Calculated properties

[PBEsol] wurtzite gallium monophosphide, pressurized to 2 GPa: static dielectric constant = 12.1; vs observed: GaP (cubic, F-43m) at ambient pressure: static permittivity = 11
[PBEsol] CsMg4SbBi2 [P4/mmm] (remark: doubtful): static dielectric constant = 16.7
[PBEsol] ScInAlN3 (scandium indium aluminum nitride) [P3m1]: static dielectric constant = 33.5
[PBEsol] 2H-silver aluminium oxide, (11-20)-plane biaxial strain: -1.5%: static dielectric constant = 10.7
[r2SCAN] Be2Zn2SeTe3 [Cm]: static dielectric constant = 9.4
[PBEsol] Ge2N2O [Cmc2_1], +3% [010] uniaxial strain: static dielectric constant = 7.7
[r²SCAN+D3(BJ)-ATM] Cs2PoBrCl5 [I4mm], (100)-plane biaxial strain: +3%: static dielectric constant = 7.1
[r²SCAN+D3(BJ)] vacancy-ordered double perovskite Rb2TiCl6 [Fm-3m]: static dielectric constant = 6.7
[r2SCAN] Ga2GeSe [I-42d] (remark: doubtful): static dielectric constant = 15.8
[r2SCAN] In2GaAl2As5 (indium gallium aluminum arsenide) [I-4m2], in the In2GaAl2P5 lattice: static dielectric constant = 11.3
[PBEsol] CdCaAsH [P6_3mc], +0.5% [11-20] uniaxial strain (remark: doubtful): static dielectric constant = 16.6
[PBEsol] KAg3ZrSe4 [P-43m]: static dielectric constant = 6.6
[r2SCAN] ZnHgTi2O6 [R3], +1.2% uniaxial strain along [0001]: static dielectric constant = 28.8
[r2SCAN] CsAuH3 (cesium gold hydride) [I4/mmm]: static dielectric constant = 7.6
[PBEsol] Th2NAsO [P3m1] (remark: doubtful): static dielectric constant = 25.7
[r2SCAN] InS (indium(II) sulfide) [Pnnm], (100)-plane biaxial strain: -0.5%: static dielectric constant = 13.4
[r2SCAN] Rb2InH5 (rubidium indium hydride) [I4mm]: static dielectric constant = 6.2
[PBEsol] MgZrPbO5 (magnesium zirconium lead oxide) [P-1]: static dielectric constant = 26.9
[r2SCAN] Mg2TiO4 (dimagnesium titanate) [P-3m1], +1.5% shear deformation between [1-100] and [0001]: static dielectric constant = 9.5; vs observed: unstrained Mg2TiO4 (spinel, Fd-3m): static permittivity = 14 (293 K, at 1 MHz)
[r2SCAN] K2PtSe2 [Immm], +1.5% shear strain between [100] and [010]: static dielectric constant = 9.0
[LDA] Mg4STe3 [Amm2]: static dielectric constant = 7.9
[r²SCAN+D3(BJ)] KSe (dipotassium diselenide) [P6_3/mmc] (remark: doubtful): static dielectric constant = 6.3
[r2SCAN] BaGa2O4 (barium gallate) [P2_1]: static dielectric constant = 10.9
[PBEsol] Cd2Li2Rb2Se3S [C2]: static dielectric constant = 11.3